First-principles data

compound; system; method; remark; result
OH-terminated amorphous SiO2 (4.1 OH nm⁻²); "MoCl5 adsorbed on a full inhibitor layer of CF3COOH (bound by CF3COOH + OH* → C2O2F3* + H2O; 3.4 per nm²), slab cell with a surface area of 1.45 nm²"; transition-state theory on HSE06-D3(BJ)//r2SCAN+rVV10; "not checked against measurements; one patch of a glass that a learned potential made; the slab has a lower form; with estimated vibrations"; log10 of the first-order rate constant for molecular desorption in s⁻¹ at 250 °C 12.7
bare Ru(0001); inhibitor layer of C6H6 (bound by C6H6 → C6H6*), 1.57 nm² cell, 0.6 molecules per nm²; transition-state theory on r2SCAN+rVV10; this method missed its lab check on layers' densities and losses; "log10 of the first-order rate constant for molecular desorption in s⁻¹ at 150 °C -16.8; log10 of the first-order rate constant for molecular desorption in s⁻¹ at 250 °C -10.4; log10 of the first-order rate constant for molecular desorption in s⁻¹ at 350 °C -6.0; log10 of the first-order rate constant for molecular desorption in s⁻¹ at 450 °C -2.9"